DFT results

1. amorphous In-Ga-Zn oxide (In:Ga:Zn = 3:1:2), Zn atom (bonded to 4 O at 1.86 to 2.08 Å), defect-free, quenched sample 6: LAK on r2SCAN geometries (remark: such values missed their lab check; a learned potential made the glass) ⁶⁷Zn quadrupole coupling constant (C_Q) -32.7 MHz
2. amorphous gallium zinc oxide with an atomic Ga:Zn ratio of 1:5, Zn atom (bonded to 4 O at 1.94 to 2.19 Å), undefected host, quenched structure no. 1: HSE06 on r2SCAN geometries (remark: such values missed their lab check; a learned potential made the glass) ⁶⁷Zn quadrupole coupling constant (C_Q) 23.7 MHz
3. amorphous InGaZnO4 (cooled at 3 K/ps), Zn atom (bonded to 4 O; 3.48 Å from the defect) at an O vacancy holding one H (charge -1; as H on metal; the missing O was bonded to 1 In, 1 Ga and 2 Zn; nearest metals Zn at 1.6 Å, Zn at 1.9 Å, Ga at 2.2 Å, In at 2.6 Å and Ga at 3.0 Å): LAK on r2SCAN geometries (remark: such values missed their lab check; a learned potential made the glass; metals trap two of the electrons, and in HSE06 such forms are almost never as stable as charge +1) ⁶⁷Zn quadrupole coupling constant (C_Q) 24.5 MHz
4. amorphous phase of In-Ga-Zn-O with 2:1:1 cation stoichiometry, Zn atom (bonded to 4 O at 1.93 to 2.03 Å), undefected host, quenched structure no. 1: r2SCAN with semicore states (remark: such values missed their lab check; a learned potential made the glass) ⁶⁷Zn quadrupole coupling constant (C_Q) -16.3 MHz
5. amorphous gallium zinc oxide with an atomic Ga:Zn ratio of 2:1, Zn atom (bonded to 4 O at 1.99 to 2.03 Å), undefected host, quenched structure no. 2: HSE06 on r2SCAN geometries (remark: such values missed their lab check; a learned potential made the glass) ⁶⁷Zn quadrupole coupling constant (C_Q) 8.7 MHz
6. amorphous phase of In-Ga-Zn-O with 1:3:2 cation stoichiometry, Zn atom (bonded to 4 O; 3.39 Å from the defect) at an O vacancy holding one H (charge -1; as H on metal; the missing O was bonded to 2 In and 1 Ga; nearest metals In at 1.4 Å, In at 1.8 Å, Ga at 2.3 Å, Zn at 3.4 Å and Zn at 3.4 Å): HSE06 on r2SCAN geometries (remark: such values missed their lab check; a learned potential made the glass; metals trap two of the electrons, and in HSE06 such forms are almost never as stable as charge +1) ⁶⁷Zn quadrupole coupling constant (C_Q) 32.4 MHz
7. amorphous phase of In-Ga-Zn-O with 1:3:6 cation stoichiometry, Zn atom (bonded to 4 O; 3.28 Å from the defect) at interstitial H (charge -1; as H on metal; nearest metals Ga at 1.6 Å, Ga at 2.3 Å, Zn at 2.6 Å, Zn at 3.1 Å and Zn at 3.3 Å): LAK on r2SCAN geometries (remark: such values missed their lab check; a learned potential made the glass; usually not the lowest form at this charge) ⁶⁷Zn quadrupole coupling constant (C_Q) -11.8 MHz
8. amorphous gallium zinc oxide with an atomic Ga:Zn ratio of 5:1, Zn atom (bonded to 4 O; 3.57 Å from the defect) at an O vacancy (charge +2; the missing O was bonded to 3 Ga; nearest metals Ga at 2.3 Å, Ga at 2.3 Å, Ga at 2.6 Å, Ga at 2.8 Å and Ga at 3.5 Å): HSE06 on r2SCAN geometries (remark: such values missed their lab check; a learned potential made the glass) ⁶⁷Zn quadrupole coupling constant (C_Q) -31.8 MHz